DFT results

| Formula | Case | Method | Remark | Minimum Mo(molecule)–Pt(surface) distance [angstrom] | Minimum C(molecule)–Pt(surface) distance [angstrom] | Maximum adsorption-induced Mo–C bond stretching in the molecule [%] | Q_Bader(adsorbate) [e] |
|---|---|---|---|---|---|---|---|
| bare Pt(111) | tricarbonyl(cycloheptatriene)molybdenum adsorbed, 1.07 nm² cell | r²SCAN+rVV10 | a lower, reacted state exists; crowded by its periodic images; its electronic state is in doubt; the adsorbed molecule has a nearly broken bond | 2.39 | 2.05 | 102 | 0.31 |